1. monoclinic TaNbW<sub>2</sub>SSe<sub>7</sub> in Pm: r2SCAN+D3(BJ) density 8.078 g/cm³, mean distance to the nearest neighbour 2.525 Å, lattice constant a 5.823 Å, lattice constant b 3.358 Å, lattice constant c 12.89 Å, β of the conventional cell 90.14 °
2. orthorhombic La<sub>2</sub>YNbO<sub>7</sub> in Ama2: GGA-PBEsol density 6.183 g/cm³, mean distance to the nearest neighbour 2.109 Å, lattice constant a 7.668 Å, lattice constant b 7.431 Å, lattice constant c 10.78 Å, mean distance from La to its 4 nearest neighbours 2.400 Å
3. triclinic Ge<sub>2</sub>SnSiO<sub>8</sub> in P1: GGA-PBEsol density 3.388 g/cm³, mean distance to the nearest neighbour 1.717 Å, lattice constant a 5.174 Å, lattice constant b 5.216 Å, lattice constant c 8.758 Å, mean distance from Si to its 4 nearest neighbours 1.634 Å
4. MgTiB4 in Immm: GGA-PBE density 3.540 g/cm³, mean distance to the nearest neighbour 1.976 Å, lattice constant a 3.046 Å, lattice constant b 5.281 Å, lattice constant c 6.730 Å, mean distance from Mg to its 12 nearest neighbours 2.442 Å
5. monoclinic Fe<sub>6</sub>Co<sub>4</sub>NiPt in C2/m: GGA-PBEsol density 10.04 g/cm³, mean distance to the nearest neighbour 2.438 Å, lattice constant a 7.498 Å, lattice constant b 6.525 Å, lattice constant c 5.877 Å, β of the conventional cell 108.4 °
6. monoclinic Ga<sub>5</sub>AlP<sub>6</sub> in Cm: GGA-PBE density 3.726 g/cm³, mean distance to the nearest neighbour 2.382 Å, lattice constant a 20.22 Å, lattice constant b 3.895 Å, lattice constant c 6.739 Å, β of the conventional cell 109.4 °
7. orthorhombic CsNaK<sub>2</sub>Cl<sub>4</sub> in Amm2: r²SCAN density 2.395 g/cm³, mean distance to the nearest neighbour 3.020 Å, lattice constant a 6.071 Å, lattice constant b 4.112 Å, lattice constant c 20.88 Å, mean distance from Cs to its 8 nearest neighbours 3.533 Å
8. monoclinic ordered In<sub>0.75</sub>Al<sub>0.25</sub>N in Pm: GGA-PBE density 6.098 g/cm³, mean distance to the nearest neighbour 2.039 Å, lattice constant a 5.609 Å, lattice constant b 3.448 Å, lattice constant c 6.019 Å, β of the conventional cell 90.22 °
9. monoclinic Hf<sub>3</sub>S<sub>3</sub>TeSe<sub>2</sub> in C2/m: PBE+D3(BJ) density 7.128 g/cm³, mean distance to the nearest neighbour 2.620 Å, lattice constant a 6.367 Å, lattice constant b 11.03 Å, lattice constant c 12.18 Å, β of the conventional cell 90.05 °
10. MgCdCr4Se8 in F-43m: GGA-PBEsol density 5.381 g/cm³, mean distance to the nearest neighbour 2.523 Å, lattice constant a 10.64 Å, mean distance from Cd to its 4 nearest neighbours 2.589 Å, mean distance from Mg to its 4 nearest neighbours 2.553 Å
11. Si4GeC3 in P3m1: DFT-LDA density 3.614 g/cm³, mean distance to the nearest neighbour 1.933 Å, lattice constant a 3.007 Å, lattice constant c 12.96 Å, mean distance from C to its 4 nearest neighbours 1.858 Å, mean distance from Ge to its 4 nearest neighbours 2.875 Å
12. monoclinic In<sub>4</sub>Ga<sub>2</sub>ScAlN<sub>8</sub> in C2: GGA-PBE density 5.817 g/cm³, mean distance to the nearest neighbour 2.012 Å, lattice constant a 6.829 Å, lattice constant b 9.573 Å, lattice constant c 6.835 Å, β of the conventional cell 90.04 °